We ran DFT-r2SCAN on orthorhombic Hf$_2$Zr$_3$Rh [Cmmm, No. 65] and found that its modulus of rigidity (G) is 47.5 GPa, its elastic modulus (E) is 125 GPa, its Poisson's ratio is 0.31, its density is 9.68 g/cm3, its bulk modulus B is 111 GPa and its universal anisotropy index (5G_V/G$_R$ + K$_V$/K$_R$ − 6) is 0.19.
When ErCrO4(OH) [P21/c] is calculated with DFT-r2SCAN, the erbium 5d occupation number per atom is 1.1, the occupied Er 5d band centre relative to the VBM is -2.97 eV, the chromium 3d occupation number per atom is 3.9, the occupied Cr 3d band centre relative to the VBM is -3.81 eV, the oxygen 2p occupation number per atom is 4.7 and the occupied O 2p band centre relative to the VBM is -2.25 eV.